First-principles data

Crystal; Symmetry; expt.; Theory; Remark; Result
NaCaPuF₆; P3; -; r2SCAN; the magnetic order is undecided; "largest atomic moment 4.45 μB; magnetisation 0.00 T; lead of parallel spins over the best other order -1 meV per magnetic atom"
PdCl₂; Immm; PdCl2 (phase not stated): density 4.08 g/cm³ (291 K), cohesive energy 2.83 eV per atom (heats of formation); PBE; -; "density 3.77 g/cm³; energy above competing phases 478 meV/atom; cohesive energy 2.25 eV/atom; states at Fermi level 0.83 per eV per atom"
P₅N₅Cl₁₀; P1; -; r2SCAN+D4; -; magnetic moment 0.00 μB per atom
D019 MoRh₃; -; -; r2SCAN; -; "shear modulus 142 GPa; Young's modulus 367 GPa"
Rb₄Cr₃Cl₁₀; C2; -; r2SCAN+U+rVV10; -; calculated band gap 1.12 eV
NaScTe₂; R3̄m; -; r2SCAN+rVV10; -; "density 4.72 g/cm³; cohesive energy 4.00 eV/atom"
Li₅CrCl₈; Cmmm; -; r2SCAN; -; calculated least direct gap 2.83 eV
NaMn₃Ti₄O₁₂; Im3̄; -; r2SCAN; -; "largest atomic moment 3.72 μB; size of the spin polarisation at Fermi level 30 %"